Pd$_{2}$RhSi (space group Fmmm)
functional: DFT (r2SCAN)
real dielectric function ε$_{1}$(633 nm): -1.9
ε$_{2}$ at 633 nm: 27

Na$_{3}$ZrF$_{7}$ (space group Cm)
functional: DFT (r2SCAN)
m$_{e}$* (DOS): 20 m_e
conduction-band effective DOS at 300 K: 2.3e+21 cm⁻³
energy offset of the second conduction band from the first: 0.00 eV
m$_{h}$*: 7.1 m_e
hole DOS effective mass: 6.2 m_e
N$_{V}$ (300 K): 3.8e+20 cm⁻³

W$_{2}$Mn$_{3}$Si (space group P6$_{3}$/mmc)
functional: DFT (r2SCAN)
volume per atom: 12.7 Å³ per atom

CaZr$_{2}$Rh$_{3}$ (space group P4/mmm)
functional: DFT (r2SCAN)
real dielectric function ε$_{1}$(633 nm): -0.45
ε$_{2}$ at 633 nm: 11

Y$_{3}$Cu$_{8}$Zn (space group R3m)
functional: DFT (r2SCAN)
closest Cu–Cu contact distance: 2.49 Å
Cu–Zn nearest-neighbor distance: 2.83 Å
Y–Cu nearest-neighbor distance: 2.85 Å

BaAg$_{2}$Br$_{4}$ (space group I$\bar{4}$2d)
functional: r2SCAN+rVV10
ΔE(VB1–VB2): 0.05 eV

BaFeNpO$_{5}$ (space group C2/c)
functional: r2SCAN+U
m$_{e}$* (2° from [001]): 1.0 m_e
effective mass of electrons along the crystallographic b axis: 5.5 m_e
electron effective mass at 2° from the normal to the bc plane: 8.2 m_e

TiRhPtZn (space group F-43m)
functional: DFT (r2SCAN)
density of states at the Fermi energy: 0.80 per eV per atom